Computed values

Calculations on monoclinic BaSiN2O8 (space group C2/m) with DFT (PBEsol) yield an electron effective mass of 0.72 electron masses. Calculations on Pb6Mg4Se4TeS5 (space group Pm) with DFT (r2SCAN) yield an electron effective mass of 0.33 electron masses. With DFT (r2SCAN), we obtain for trigonal Mg3Se2Te (space group P3m1) an electron effective mass of 0.22 electron masses. Calculations on monoclinic In3AlGaP2As3 (space group Pm) (under uniaxial strain of -0.8% in the [001] direction) with DFT (PBEsol) (remark: doubtful: the gap is so narrow that the bands may be inverted) yield an electron effective mass of 0.04 electron masses.